Compound & Case & Functional & Remark & Result \\
\hline
CpH* on Ir(100) & - & RPBE//rev-vdW-DF2 & the same calculation in rev-vdW-DF2 missed its lab check & adsorption energy (negative values indicate binding) -1.60 eV; formation energy w.r.t. CH4(g) + H2(g) 4.90 eV \\
HCl adsorbed on the H-precovered (12.8 nm⁻²), Al/Ni-terminated NiAl(110) surface & 0.94 nm² cell & r2SCAN+rVV10//rev-vdW-DF2 & the same calculation in rev-vdW-DF2 missed its lab check on clean surfaces & adsorption energy (negative values indicate binding) -0.25 eV; ΔE_ads relative to the clean surface (positive = weaker adsorption) -0.02 eV \\
NH3 on NH-precovered Ru(10-15) (8.9 NH/nm²) & 1.35 nm² cell & RPBE//rev-vdW-DF2 & the same calculation in rev-vdW-DF2 missed its lab check on clean surfaces & adsorption energy (negative values indicate binding) 0.00 eV; ΔE_ads relative to the clean surface (positive = weaker adsorption) 0.85 eV \\
PH3 on pristine rutile-type GeO2(110) & coverage 0.93 per nm², intact & HSE06-D3//r2SCAN+rVV10 & not checked against measurements; depends on the slab's thickness & E_ads (negative for stable adsorption) -1.28 eV \\
SiMe2(NMe2)2 adsorbed on bare wurtzite ZnO(10-10) & coverage 0.75 per nm², intact & rev-vdW-DF2//r2SCAN+rVV10 & not checked against measurements & E_ads (negative for stable adsorption) -1.79 eV \\
Ni(dmap)2 adsorbed on Ni/Si-terminated NiSi(111) precovered with 3.9 CH3 per nm² & 1.54 nm² cell, dmap: 1-dimethylamino-2-propoxide & rev-vdW-DF2 & this method missed its lab check on clean surfaces; a bond is so stretched that an adsorbate may be little more than its pieces & adsorption energy (negative values indicate binding) -2.64 eV \\
CH3 on Co/Si-terminated CoSi(100) with 20.5 preadsorbed Co atoms/nm² & 1.17 nm² cell & r2SCAN+rVV10//rev-vdW-DF2 & the same calculation in rev-vdW-DF2 missed its lab check on clean surfaces; the energy of spin polarization is rev-vdW-DF2's; the slab's lower magnetic state isn't used & adsorption energy (negative values indicate binding) -2.38 eV \\
Al(C2H5)3 adsorbed on the I-precovered (5.2 nm⁻²), Al/Sc-terminated Al3Sc(111) surface & 1.16 nm² cell & RPBE//rev-vdW-DF2 & the same calculation in rev-vdW-DF2 missed its lab check on clean surfaces & adsorption energy (negative values indicate binding) 0.41 eV \\
O3 adsorbed on fluorinated monoclinic ZrO2(001) with 7.5 bridging F per nm² & coverage 0.93 per nm², intact & HSE06-D3//r2SCAN+rVV10 & not checked against measurements & E_ads (negative for stable adsorption) -0.44 eV \\
CH3 adsorbed on Al-terminated γ-TiAl(110) precovered with 4.4 Al(CH3) per nm² & 1.37 nm² cell & optB88-vdW//rev-vdW-DF2 & the same calculation in rev-vdW-DF2 missed its lab check on clean surfaces & adsorption energy (negative values indicate binding) -2.06 eV; ΔE_ads relative to the clean surface (positive = weaker adsorption) -0.17 eV \\
CH3C(CH2)CH3 adsorbed on Al-terminated θ-CuAl2(001) precovered with 2.7 (Cp) per nm² & 1.83 nm² cell & optB88-vdW//rev-vdW-DF2 & the same calculation in rev-vdW-DF2 missed its lab check on clean surfaces & adsorption energy (negative values indicate binding) -0.66 eV \\
ZrCl4/WC(0001) (W-terminated, clean) & coverage 1.14 per nm², intact & vdW-DF2 & the same calculation in r2SCAN+rVV10 missed its lab check; partly dissociated, with a bond stretched by over 18%; at best metastable, as a reacted form is lower in r2SCAN+rVV10 & E_ads (negative for stable adsorption) -1.38 eV \\
HfCp2Cl2 adsorbed on Hf/N-terminated HfN(100) & - & optB88-vdW//rev-vdW-DF2 & the same calculation in rev-vdW-DF2 missed its lab check & adsorption energy (negative values indicate binding) -2.00 eV; ΔE_form (ref. Hf(s), CH4(g), HCl(g), H2(g)) 4.50 eV \\
(CH3)2NNH2 on C6H6-precovered Mo(110) (1.7 C6H6/nm²) & 1.75 nm² cell & RPBE//rev-vdW-DF2 & the same calculation in rev-vdW-DF2 missed its lab check on clean surfaces & adsorption energy (negative values indicate binding) 0.00 eV \\
Si(OEt)4 adsorbed on a free monolayer of MoS2, with one top S in 16 missing & coverage 0.72 per nm², intact & rev-vdW-DF2//r2SCAN+rVV10 & not checked against measurements & E_ads (negative for stable adsorption) -0.74 eV \\
Ru(EtCp)2 adsorbed on chlorinated rutile TiO2(110), with 2.6 terminal Cl and 2.6 bridging Cl per nm² & coverage 0.87 per nm², intact & RPBE-D3//r2SCAN+rVV10 & not checked against measurements; its spin isn't that in which it was relaxed; the gap nearly closes, so it's sensitive to the cell and method; depends on the slab's thickness & E_ads (negative for stable adsorption) -1.14 eV \\
BF3 on GaN(0001) with the top Ga atoms 75% OH- and 25% H2O-covered & coverage 0.95 per nm², intact & RPBE-D3//r2SCAN+rVV10 & not checked against measurements; the slab has an unscreened polarization field; the surface is metastable, as it has a lower form & E_ads (negative for stable adsorption) -0.89 eV \\
ZnEt2 adsorbed on AlN(0001), with OH on three in four of the top Al atoms and H2O on the rest & coverage 1.00 per nm², intact & RPBE-D3//r2SCAN+rVV10 & not checked against measurements; the slab has an unscreened polarization field; the surface is metastable, as it has a lower form & E_ads (negative for stable adsorption) -0.54 eV \\
Ru(CO)5 on the CH3-modified RuAl(100) slab (aluminum termination, initial CH3 surface density 6.2 per nm²) & 1.61 nm² cell & rev-vdW-DF2 & this method missed its lab check on clean surfaces & adsorption energy (negative values indicate binding) -0.80 eV; ΔE_ads relative to the clean surface (positive = weaker adsorption) 1.38 eV \\
CH3NH2 adsorbed on Al/Cu-terminated η2-CuAl(001) (axes b < c < a) & - & r2SCAN+rVV10//rev-vdW-DF2 & the same calculation in rev-vdW-DF2 missed its lab check & adsorption energy (negative values indicate binding) -1.47 eV; reaction energy to form it from the gases CH4, NH3 and H2 -0.32 eV \\
Rh(acac)(CO)2 adsorbed on Rh(111) precovered with 3.8 CO per nm² & 1.57 nm² cell, acac: acetylacetonate & RPBE//rev-vdW-DF2 & the same calculation in rev-vdW-DF2 missed its lab check on clean surfaces & adsorption energy (negative values indicate binding) -0.56 eV; ΔE_ads relative to the clean surface (positive = weaker adsorption) 0.12 eV \\
trisilylamine adsorbed on bare β-Si3N4(0001) & coverage 0.67 per nm², intact & HSE06-D3//r2SCAN+rVV10 & not checked against measurements; the surface is metastable, as it has a lower form; at best metastable, as a reacted form is lower in r2SCAN+rVV10 & E_ads (negative for stable adsorption) -2.94 eV \\
HfCp(NMe2)3 adsorbed on Si(100)-(2×1), with one NH2 and one H on each dimer, and every NH2 on the same side of the row & coverage 0.85 per nm², intact & HSE06-D3//r2SCAN+rVV10 & not checked against measurements & E_ads (negative for stable adsorption) -0.82 eV \\
TaI5/Al-terminated Al3Ta(110) with an H precoverage of 17.2 nm⁻² & 1.4 nm² cell & optB88-vdW//rev-vdW-DF2 & the same calculation in rev-vdW-DF2 missed its lab check on clean surfaces; the surface itself rearranges; it may split as it lands; the search may have missed a lower arrangement of the layer; may include a further rebuilding of the surface & adsorption energy (negative values indicate binding) -2.03 eV \\
MoOCl/Si-terminated Mo3Si(110) with an O precoverage of 8.9 nm⁻² & 1.35 nm² cell & optB88-vdW//rev-vdW-DF2 & the same calculation in rev-vdW-DF2 missed its lab check on clean surfaces; the surface itself rearranges; the layer rearranges into a higher form than its reference, and a lower one may exist; the layer has a lower arrangement that the search missed & adsorption energy (negative values indicate binding) -4.92 eV; ΔE_ads relative to the clean surface (positive = weaker adsorption) 0.16 eV \\
atomic chlorine adsorbed on the Si-terminated (112) surface of tetragonal WSi2 with 12.1 preadsorbed silicon atoms per nm² & 1.24 nm² cell & rev-vdW-DF2 & this method missed its lab check on clean surfaces; the surface itself rearranges & adsorption energy (negative values indicate binding) -3.44 eV; ΔE_ads relative to the clean surface (positive = weaker adsorption) 0.38 eV \\
adsorbed H2O2 on fluorinated bixbyite-phase Y2O3(111) with a bridging F density of 3.1 nm⁻² & coverage 0.52 per nm², intact & RPBE-D3//r2SCAN+rVV10 & not checked against measurements; at best metastable, as a reacted form is lower in r2SCAN+rVV10 & E_ads (negative for stable adsorption) -1.13 eV \\
SiMe3(NMe2) adsorbed on bare 4H-SiC(11-20) & coverage 0.93 per nm², intact & rev-vdW-DF2//r2SCAN+rVV10 & the same calculation in r2SCAN+rVV10 missed its lab check; at best metastable, as a reacted form is lower in r2SCAN+rVV10 & E_ads (negative for stable adsorption) -1.64 eV \\
SiH2I2 adsorbed on Si-terminated MnP-type RhSi(011) (axes b < a < c) precovered with 4.4 CH2CHCH2 per nm² & 1.58 nm² cell & r2SCAN+rVV10//rev-vdW-DF2 & the same calculation in rev-vdW-DF2 missed its lab check on clean surfaces & adsorption energy (negative values indicate binding) -0.51 eV \\
acetylacetone (enol) adsorbed on bare zinc-blende ZnS(110) & coverage 0.82 per nm², intact & rev-vdW-DF2//r2SCAN+rVV10 & the same calculation in r2SCAN+rVV10 missed its lab check & E_ads (negative for stable adsorption) -0.87 eV \\
Co(CO)3(NO)/Si-terminated CoSi2(111) with an I precoverage of 5.4 nm⁻² & 1.12 nm² cell & optB88-vdW//rev-vdW-DF2 & the same calculation in rev-vdW-DF2 missed its lab check on clean surfaces & adsorption energy (negative values indicate binding) -0.44 eV; ΔE_ads relative to the clean surface (positive = weaker adsorption) 0.07 eV \\
adsorbed SiHCl3 on clean GaAs(110) & coverage 0.74 per nm², intact & rev-vdW-DF2//r2SCAN+rVV10 & the same calculation in r2SCAN+rVV10 missed its lab check; at best metastable, as a reacted form is lower in r2SCAN+rVV10 & E_ads (negative for stable adsorption) -0.40 eV \\